First-principles data

We ran HSE06 ΔSCF on r2SCAN+rVV10 geometries on a surface Ga atom (bonded to 3 O, and to Cl of the adsorbate; 0.1 Å above the adsorbate-free surface's top heavy atom) beside the adsorbed product of the step MoO2Cl2 → MoO2Cl* + Cl* on bare (010)-oriented β-Ga₂O₃ surface (coverage = 0.73/nm2) (remark: its lab check passed, but had no case like this; the surface is metastable, as it has a lower form; the product may have lower forms) and found that its core-level Ga 2p3/2 binding-energy shift (relative to the substrate's own line) is 0.10 eV.
When a Ga atom (bonded to Cl, and to O of the surface) of intact adsorbed GaCl on hydroxylated α-Al₂O₃(0001) slab carrying 15.3 bridging OH groups per square nanometer of surface (coverage = 0.73/nm2) is calculated with PBEsol ΔSCF on r2SCAN+rVV10 geometries (remark: not checked against measurements; partly dissociated, with a bond stretched by over 18%), the core-level Ga 2p3/2 binding-energy shift (relative to Ga bonded to Cl in gaseous GaCl) is -3.78 eV.
We ran r2SCAN ΔSCF on r2SCAN+rVV10 geometries on a surface Ga atom (bonded to 4 O; 1.6 Å below the adsorbate-free surface's top heavy atom) beside the adsorbed product of the step O-H* + O-GaMe2* → (O)2GaMe* + CH4 (earlier: GaMe3 binds at O-H and loses Me as CH4) on amorphous InGaZnO4 with 6.9 OH per nm² (coverage 0.86 per nm²) (remark: its lab check passed, but had no case like this; one small patch, and a learned potential made the glass; the surface is metastable, as it has a lower form; the product may have lower forms) and found that its core-level Ga 2p3/2 binding-energy shift (relative to the substrate's own line) is 0.22 eV, its initial-state part of the Ga 2p3/2 shift (relative to the substrate's own line) is -0.12 eV and its final-state (screening) part of the Ga 2p3/2 shift (relative to the substrate's own line) is 0.34 eV.
When a Ga atom (bonded to 3 C, and to N of the surface) of intact adsorbed GaMe3 on AlN(0001) with NH₂ (θ = 3/4) and NH₃ (θ = 1/4) coadsorbed on separate top-layer Al atoms (coverage = 1.00/nm2) is calculated with HSE06 ΔSCF on r2SCAN+rVV10 geometries (remark: not checked against measurements; the slab has an unscreened polarization field), the core-level Ga 2p3/2 binding-energy shift (relative to Ga bonded to 3 C in gaseous GaMe3) is -2.72 eV.
When a Ga atom (bonded to 3 F, and to O of the surface) of intact adsorbed GaF3 on α-cristobalite SiO₂ (101) with silanol number α_OH = 4.9 nm⁻² (single silanols) (coverage = 0.61/nm2) is calculated with r2SCAN ΔSCF on r2SCAN+rVV10 geometries (remark: not checked against measurements), the core-level Ga 2p3/2 binding-energy shift (relative to Ga bonded to 3 F in gaseous GaF3) is -2.24 eV, the initial-state part of the Ga 2p3/2 shift (relative to Ga bonded to 3 F in gaseous GaF3) is -1.23 eV and the final-state (screening) part of the Ga 2p3/2 shift (relative to Ga bonded to 3 F in gaseous GaF3) is -1.01 eV.
We ran PBEsol ΔSCF on r2SCAN+rVV10 geometries on a surface Ga atom (bonded to O and 3 N; 1.7 Å below the surface's top heavy atom; one of 6 alike) of GaN(101̄0) with one OH on each surface Ga atom and one H on each surface N atom (remark: its lab check passed, but had no case like this) and found that its core-level Ga 2p3/2 binding-energy shift (relative to the substrate's own line) is 0.12 eV.
We ran r2SCAN ΔSCF on r2SCAN+rVV10 geometries on a Ga atom (in CH5GaN; bonded to N and C, and to 2 N of the surface) of the adsorbed product of the step N-GaMe2* + NH3 → N-GaMe(NH2)* + CH4 (earlier: GaMe3 binds at N-H and loses Me as CH4) on NH₂/NH-terminated β-Si₃N₄(0001) with 6.0 NH₂ nm⁻² and 6.0 NH nm⁻² (coverage = 0.67/nm2) (remark: not checked against measurements; the product may have lower forms) and found that its core-level Ga 2p3/2 binding-energy shift (relative to Ga bonded to 3 C in gaseous GaMe3) is -2.42 eV, its initial-state part of the Ga 2p3/2 shift (relative to Ga bonded to 3 C in gaseous GaMe3) is -1.19 eV and its final-state (screening) part of the Ga 2p3/2 shift (relative to Ga bonded to 3 C in gaseous GaMe3) is -1.23 eV.
When a Ga atom (bonded to O and 2 C) of gaseous isopropoxodimethylgallium (GaMe2(OiPr)) (free gas-phase molecule) is calculated with r2SCAN ΔSCF on r2SCAN+rVV10 geometries (remark: its lab check passed, but lacked some of these elements), the core-level Ga 2p3/2 binding-energy shift (relative to Ga bonded to 3 C in gaseous GaMe3) is 0.14 eV, the initial-state part of the Ga 2p3/2 shift (relative to Ga bonded to 3 C in gaseous GaMe3) is 0.12 eV and the final-state (screening) part of the Ga 2p3/2 shift (relative to Ga bonded to 3 C in gaseous GaMe3) is 0.02 eV.
We ran r2SCAN ΔSCF on r2SCAN+rVV10 geometries on a Ga atom (in C2H6Ga; bonded to 2 C, and to 2 Al of the surface) of reacted GaMe3 (split into C2H6Ga (on Al) and CH3 (on Al)) on Al(111) (clean surface) (coverage = 0.91/nm2) (remark: not checked against measurements; other products may be lower) and found that its core-level Ga 2p3/2 binding-energy shift (relative to Ga bonded to 3 C in gaseous GaMe3, after adding the adsorbate-free surface's work function) is -2.89 eV, its initial-state part of the Ga 2p3/2 shift (relative to Ga bonded to 3 C in gaseous GaMe3, after adding the adsorbate-free surface's work function) is 0.48 eV and its final-state (screening) part of the Ga 2p3/2 shift (relative to Ga bonded to 3 C in gaseous GaMe3, after adding the adsorbate-free surface's work function) is -3.37 eV.
When a Ga atom (in C2H6Ga; bonded to 2 C, and to 3 Ru of the surface) of the adsorbed product of the step GaMe3 → GaMe2* + Me* on bare Ru(0001) (coverage 0.99 per nm²) is calculated with r2SCAN ΔSCF on r2SCAN+rVV10 geometries (remark: not checked against measurements; the product may have lower forms), the core-level Ga 2p3/2 binding-energy shift (relative to Ga bonded to 3 C in gaseous GaMe3, after adding the adsorbate-free surface's work function) is -2.07 eV, the initial-state part of the Ga 2p3/2 shift (relative to Ga bonded to 3 C in gaseous GaMe3, after adding the adsorbate-free surface's work function) is 1.12 eV and the final-state (screening) part of the Ga 2p3/2 shift (relative to Ga bonded to 3 C in gaseous GaMe3, after adding the adsorbate-free surface's work function) is -3.19 eV.
When a Ga atom (bonded to 3 C, and to N of the surface) of intact adsorbed GaEt3 on pristine TiN (100) facet (coverage = 0.86/nm2) is calculated with RPBE ΔSCF on r2SCAN+rVV10 geometries (remark: not checked against measurements; the hole is probably overscreened in this small cell), the core-level Ga 2p3/2 binding-energy shift (relative to Ga bonded to 3 C in gaseous GaEt3, after adding the adsorbate-free surface's work function) is -2.78 eV.
When a surface Ga atom (bonded to 3 As; 0.7 Å below the surface's top heavy atom; one of 6 alike) of pristine GaAs (110) facet is calculated with HSE06 ΔSCF on r2SCAN+rVV10 geometries, the core-level Ga 2p3/2 binding-energy shift (relative to the substrate's own line) is 0.34 eV.
We ran HSE06 ΔSCF on r2SCAN+rVV10 geometries on a Ga atom (in C4H10Ga; bonded to 2 C, and to Si of the surface) of reacted GaEt3 (split into C4H10Ga (on Si) and C2H5 (on Si)) on p(2×2) asymmetric-dimer reconstruction of clean Si(100) (coverage = 0.85/nm2) (remark: not checked against measurements; other products may be lower) and found that its core-level Ga 2p3/2 binding-energy shift (relative to Ga bonded to 3 C in gaseous GaEt3) is -0.89 eV.
When a Ga atom (bonded to 3 C) of gaseous triethylgallium (GaEt3) (isolated molecule) is calculated with HSE06 ΔSCF on r2SCAN+rVV10 geometries (remark: its lab check passed, but lacked some of these elements), the core-level Ga 2p3/2 binding-energy shift (relative to Ga bonded to 3 C in gaseous GaMe3) is -0.39 eV.
We ran r2SCAN ΔSCF on r2SCAN+rVV10 geometries on a Ga atom (in CH3Ga; bonded to C, and to 3 Rh of the surface) of reacted GaMe3 (split into CH3Ga (on Rh) and 2 × CH3 (on Rh)) on bare Rh(111) (coverage 1.01 per nm²) (remark: not checked against measurements; other products may be lower) and found that its core-level Ga 2p3/2 binding-energy shift (relative to Ga bonded to 3 C in gaseous GaMe3, after adding the adsorbate-free surface's work function) is -1.93 eV, its initial-state part of the Ga 2p3/2 shift (relative to Ga bonded to 3 C in gaseous GaMe3, after adding the adsorbate-free surface's work function) is 1.33 eV and its final-state (screening) part of the Ga 2p3/2 shift (relative to Ga bonded to 3 C in gaseous GaMe3, after adding the adsorbate-free surface's work function) is -3.26 eV.
We ran RPBE ΔSCF on r2SCAN+rVV10 geometries on a Ga atom (bonded to C) of gaseous methylgallium (GaMe) (free gas-phase molecule) (remark: its lab check passed, but lacked some of these elements) and found that its core-level Ga 2p3/2 binding-energy shift (relative to Ga bonded to 3 C in gaseous GaMe3) is 1.18 eV.